Calculated properties

crystal & system & functional & silver–carboxyl oxygen bond length [Å] & Ag–O distance to the hydroxido ligand [Å] \\
\hline
aqueous [Ag(C2H3O2)(OH)]⁻ & linear, singlet, ligand bound by 1 carboxyl O; ligand, in any protonation state: acetate & B3LYP-D4/C-PCM with no outer waters & 2.124 & 2.081 \\